{"compound": "Pt2Mo-type MoNi₂", "system": "-4.5% (001) biaxial strain", "method": "DFT (r2SCAN)", "density of states within about 0.2 eV of the Fermi level [states/eV per atom]": 0.609, "mean Fermi velocity [10⁵ m/s]": 4.268, "energy relative to the unstrained cell [meV/atom]": 71.79, "mean in-plane stress, positive in tension [GPa]": -21.16}
{"compound": "gallium monophosphide", "experimental value": "band gap 2.24 eV (300 K)", "method": "MN12-SX", "computed band gap [eV]": 2.16}
{"compound": "potassium orthotungstate", "space_group": "Fd-3m, No. 227", "experimental value": "K2WO4 (C2/m): formation enthalpy -1510.3 kJ/mol", "method": "DFT (r2SCAN)", "energy of formation [eV/atom]": -2.34}
{"compound": "Cu₂InAlS₄", "space_group": "I-42m, No. 121", "method": "HISS", "remark": "without LO-TO splitting", "top optical phonon [cm-1]": 465}
{"compound": "InAl3N2As2", "space_group": "P3m1", "system": "+0.5% biaxial strain in the (11-20) plane", "method": "PET-OMAD-S (machine-learned potential)", "volume [Å³/atom]": 17.6}
{"compound": "In₂Al₂PSbAs₂", "space_group": "Pm, No. 6", "method": "MACE-MPA-0 (machine-learned potential)", "shear modulus (Hill average) [GPa]": 26.47, "Young's modulus (Hill average) [GPa]": 69.38, "highest zone-centre vibration of the computed cell [cm⁻¹]": 380.3, "energy of mixing from In2Al2PAs3 and In2Al2PSb3 in the Pmm2 structure [meV/atom]": 14.03, "Poisson's ratio (Hill average)": 0.310, "Vickers hardness (empirical estimate) [GPa]": 3.997}
{"compound": "TaCu2", "space_group": "P63/mmc", "method": "DFT (LDA)", "remark": "doubtful: it includes the strain energy of another functional's geometry", "energy of formation [eV/atom]": 0.24}
{"compound": "NaK₂I₃", "space_group": "P-3m1, No. 164", "method": "DFT-PBEsol", "remark": "without LO-TO splitting", "top optical phonon [cm-1]": 149}
{"compound": "BaAg₂Si₂", "space_group": "I4/mmm, No. 139", "method": "hybrid DFT (HSE06)", "elastic constant C33 [GPa]": 118.5, "elastic constant C44 [GPa]": 51.81, "Poisson's ratio (Hill average)": 0.241, "longitudinal speed of sound in a polycrystal [km/s]": 4.438, "transverse speed of sound in a polycrystal [km/s]": 2.593, "elastic Debye temperature [K]": 306.3}
{"compound": "diantimony pentaselenide", "space_group": "Fdd2, No. 43", "method": "GW (G0W0 from PBEsol)", "computed band gap [eV]": 1.82}
{"compound": "GdTaO4", "space_group": "P2/c", "system": "+1% biaxial strain in the (001) plane", "method": "PET-OMat-S (machine-learned potential)", "energy relative to the unstrained cell [meV/atom]": 1.790, "mean in-plane stress, positive in tension [GPa]": 2.135}
{"compound": "ZnTi₅", "space_group": "P-6m2, No. 187", "method": "DFT (LDA)", "density of states within about 0.2 eV of the Fermi level [states/eV per atom]": 1.041}